Compound; Space group; Theory; Result
monoclinic Pd2SnO6; C2/m; r2SCAN+rVV10; "∂E_g/∂p -2.7 meV/GPa; calculated slope of E_g versus the natural logarithm of volume 0.15 eV; calculated derivative of the smallest direct gap with respect to ln V 0.10 eV; hydrostatic bulk modulus 53.7 GPa"
monoclinic LuYTe3; C2; r2SCAN+rVV10; "energy above the hull (EAH) 0.0 meV atom⁻¹; E_coh 4.91 eV/atom; ρ_calc 6.39 g/cm3; formation energy with SOC -1.608 eV/atom"
xilingolite (Pb3Bi2S6); -; r2SCAN+rVV10; "hole mass along the b-axis 0.31 m0; effective mass of holes at 2° to the a-axis 0.73 m0; hole effective mass at 2° from the c* axis 8.1 m0"
monoclinic Ca2MgTaO6; P21/c; DFT (r2SCAN); B_0 137 GPa